Q: What does r²SCAN+rVV10 give for C₂₂H₂₀B₂F₈N₄ [P1̄]?
A: The energy separation between the two highest valence bands is 0.22 eV.

Task: estimate the DFT (r2SCAN) result for In₃Tl₂KF₁₂ [R3̄m].
Answer: energy separation between the two highest valence bands 0.07 eV

Task: estimate the DFT (r2SCAN) result for TaCa₂N₃ [Cmce].
Answer: energy separation between the two highest valence bands 0.15 eV

Q: What does DFT (r2SCAN) give for SnPt₂Ti₂Si [Pm]?
A: The energy separation between the two highest valence bands is 0.00 eV.